At the r²SCAN level, S4Yb2Zr in I4/mmm, #139 shows a density ρ of 5.97 g/cm3, an energy relative to competing phases of 79 meV/atom, a cohesive energy (E_coh) of 5.22 eV/atom and a density of states at the Fermi energy of 0.23 per eV per atom.
At the r2SCAN+rVV10 level, Mg3NiS4 in Pm-3m, #221 shows a magnetization M of 0.00 μB per atom.
According to r²SCAN, K2NiF4-type FeO4Sr2 (remark: the magnetic order is undecided) has a magnetization M of 0.54 μB per atom.
At the r2SCAN+U level, CoNa2O3 in Cmc21, #36 shows a largest atomic magnetic moment of 2.90 μ_B, a saturation magnetisation μ_0M_s of 0.00 T and an energy of the lowest non-ferromagnetic order relative to the ferromagnetic state of -222.7 meV per magnetic atom.
At the PBE0 level, AlF6Li2Na in Iba2, #45 shows a volume per atom of 11.1 Å³/atom.
According to GGA-PBE, NaY2FeO6 in P21/c has a formation enthalpy of -2.43 eV/atom.
At the r2SCAN linear response, Monte Carlo level, MnNiS2 in P-3m1, #164 (transition: Curie) shows a linear-response Curie temperature TC of 594 K.
According to the learned potential PET-OMATPES, at its own relaxed structure and not DFT's, F5Hg2V in Imma, #74 has an equilibrium volume predicted by a machine-learned interatomic potential of 21.52 Å³/atom, an E_f (MLIP energies, MLIP-relaxed geometries) of -2.182 eV/atom and a MLIP energy above competing phases (MLIP-relaxed structures) of 113 meV/atom.
At the r²SCAN level, Cs3BaF5 in I4/mcm shows a magnetization M of 0.00 μB per atom.
At the r2SCAN+rVV10 level, InLi3Si2Zn in Pmm2, #25 shows a formation enthalpy of -0.22 eV/atom.
At the GGA-PBE level, CsCoI3 in P63/mmc shows a formation enthalpy of -0.63 eV/atom.
At the r2SCAN+rVV10 level, AsIrSi in Pmn21, #31 shows a formation enthalpy of -0.51 eV/atom.
At the r2SCAN+U level, Bi2O5V in I4mm, #107 shows a density ρ of 8.06 g/cm3.
At the r²SCAN level, KMgO4V in I-4, #82 shows a volume per atom of 17.3 Å³/atom.
At the r2SCANh level, CdS2O7 in P1 shows a computed energy band gap of 5.88 eV.
At the r2SCANh level, AuLuO2 in R-3m, #166 shows a computed lowest direct bandgap of 3.52 eV, a density ρ of 10.76 g/cm3 and an energy relative to competing phases of 47 meV/atom.